DFT results

At the r2SCAN meta-GGA level, V_In + 3 H near the a-HfO$_2$/a-In$_2$O$_3$ interface (3.0 Å deep in a-In$_2$O$_3$, measured from interface 1) (remark: one site in one model; includes a wider rearrangement of the stack; not checked against measurements) shows a reaction energy for defect passivation using H$_2$ molecules as source or sink of atoms, Fermi level at the middle of the amorphous In$_2$O$_3$ band gap (exothermic negative) of -6.14 eV. At the HISS level, substitutional P on the Si site with added H near the SiO$_2$/Si(001) interface (distance from interface 1 into the Si: 2.7 Å) (remark: one site in one model; includes a wider rearrangement of the stack; not checked against measurements) shows a passivation reaction energy referenced to molecular H$_2$ (E$_F$ at Si mid-gap, negative = exothermic) of -0.87 eV. At the r²SCAN+rVV10 level, a V_S–H pair near the amorphous Al$_2$O$_3$/1L MoS$_2$ heterointerface (within 1L MoS$_2$, 1.5 Å away from interface no. 1) (remark: one site in one model; not checked against measurements) shows a ΔE of passivation with a H$_2$ molecular reference at E$_F$ = E$_{midgap}$(1L MoS$_2$), negative = exothermic of -0.37 eV. At the HSE06 hybrid DFT level, N_O with added H near the a-Al$_2$O$_3$/a-InGaZnO$_4$ interface (2.5 Å deep in a-InGaZnO$_4$, measured from interface 1) (remark: one site in one model; includes a wider rearrangement of the stack; the passivant doesn't stay bonded at the defect; an unsure charge correction; not checked against measurements) shows a reaction energy for defect passivation using H$_2$ molecules as source or sink of atoms, Fermi level at the middle of the amorphous InGaZnO$_4$ band gap (exothermic negative) of -1.75 eV. At the HSE06 hybrid DFT level, Si-site P complexed with H in the vicinity of the interface between SiO$_2$ and basal-plane 4H-SiC (3.2 Å inside 4H-SiC from interface 1, SiO$_2$/4H-SiC on the (0001) Si face) (remark: one site in one model; not checked against measurements) shows an energy change on passivation with the atomic chemical potential set by H$_2$ molecules and the Fermi level at the center of the 4H-SiC bandgap (negative if energy is released) of 2.00 eV. According to HISS, N_O with added H near the a-SiO$_2$/a-InGaZnO$_4$ interface (1.3 Å deep in a-SiO$_2$, measured from interface 1) (remark: one site in one model; not checked against measurements) has a reaction energy for defect passivation using H$_2$ molecules as source or sink of atoms, Fermi level at the middle of the amorphous InGaZnO$_4$ band gap (exothermic negative) of -2.83 eV. According to HISS, (Si2O)≡Si• + H near the interface of Hf$_{0.5}$Zr$_{0.5}$O$_2$/SiO$_2$ on Si(001) (0.6 Å deep in Si, interface 1, top SiO$_2$/Si(001) interface) (remark: one site in one model; a lower structure may be missing; the same calculation in HSE06 missed its lab check) has a passivation reaction energy referenced to molecular H$_2$ (E$_F$ at Si mid-gap, negative = exothermic) of -1.33 eV. According to HSE06 hybrid DFT, the Si vacancy plus 2 H near the interface of SiO$_2$ on Si$_{0.75}$Ge$_{0.25}$(001) pseudomorphic to Si (d$_{int}$ = 0.9 Å (in Si$_{0.75}$Ge$_{0.25}$, from interface #1)) (remark: one site in one model; the defect moves or rebonds away from this site; includes a wider rearrangement of the stack; not checked against measurements) has a reaction energy ΔE of passivation by atom exchange with H$_2$ molecules, for a Fermi level in the middle of the Si$_{0.75}$Ge$_{0.25}$ band gap (ΔE < 0 if exothermic) of -1.21 eV.